Calculated properties

* orthorhombic Ni₂Si (space group Pnma), point defect Hᵢ: LAK + defect scattering theory (remark: not checked against measurements) residual resistivity in the dilute limit (averaged over directions) 1.40 μΩ cm per at.%
* orthorhombic Si₂Ti (space group Cmcm), point defect Vac(Si), Si 4c site with nearest-neighbor Si at 2.38 Å: RPBE + defect scattering theory (remark: not checked against measurements) residual resistivity in the dilute limit (averaged over directions) 45.0 μΩ cm per at.%
* W5Si3 (space group I4/mcm), Si on W's site, the 4b W site: LAK + defect scattering theory (remark: not checked against measurements; spin-orbit coupling would change it) residual resistivity in the dilute limit (averaged over directions) 31.5 μΩ cm per at.%
* cubic Mo₃Si (space group Pm3̄n), chlorine displaced off-center from the molybdenum lattice site: PBEsol + defect scattering theory (remark: not checked against measurements) residual resistivity in the dilute limit 18.3 μΩ cm per at.%